Compound & Space group & System & Theory & Remark & Result \\
\hline
HfTiSn2C4 & P3m1 & - & r2SCAN meta-GGA & - & static dielectric constant 17.0 \\
Ag₃CuMg₂Ca₆ & I4mm & - & AM05 & doubtful: it includes the strain energy of another functional's geometry & energy relative to the composition-weighted average of Ca₃MgAg₂ and Ca₃MgCu₂ in their P4/mmm forms 3.952 meV atom⁻¹ \\
ordered Ba₀.₂₅Sr₀.₅Ca₀.₂₅O & Cmmm & (001) plane strained biaxially by -0.8% & HSE06 hybrid DFT & - & calculated energy gap 4.18 eV \\
TeN₂ & Fd3̄m & fixed WN₂ cell & DFT (PBEsol) & - & lowest zone-center optical phonon frequency (negative if imaginary) -272.3 cm^-1 \\
Mg4La2AlInO2 & I4/mmm & - & vdW-DF-C09 & - & calculated energy gap 0.00 eV \\
GdTlS2 & R-3m & - & B1WC & - & calculated energy gap 1.99 eV \\
Li2TeS & Cm & - & HSE06 hybrid DFT & - & calculated energy gap 1.39 eV \\
Pt₃Ir₅ & P4/mmm & fixed Ir₅Rh₃ cell & BEEF-vdW & - & mean density of states in a window of roughly ±0.2 eV centred on EF 1.304 states/eV per atom \\
ordered Mg₀.₆₂₅Cd₀.₁₂₅Zn₀.₂₅O & P4/mmm & - & MACE-MPA-0 (machine-learned potential) & - & C44 89.47 GPa; Voigt-Reuss-Hill Poisson ratio ν_VRH 0.272; polycrystalline P-wave velocity 7.170 km s⁻¹; isotropic aggregate VS 4.013 km s⁻¹; Debye temperature ΘD from the average sound velocity 608.3 K \\
La₄N₃ & Pm3̄m & - & PET-MAD-S 1.6 (machine-learned potential) & - & incompressibility 97 GPa \\
B₂NP & P3m1 & - & PBEsol on HSE06 bands+SOC & - & electron mobility parallel to c at 300 K 657.0 cm²/(V s); hole mobility along the c axis at 300 K 296.8 cm²/(V s); mean in-plane hole mobility at 300 K (plane of strain) 400.8 cm²/(V s) \\
Sn₂ZnPb₂S₅ & R3̄m & - & PET-OMat-S (machine-learned potential) & without LO-TO splitting & highest phonon wavenumber at q = 0 (without LO–TO splitting) 237 cm^-1 \\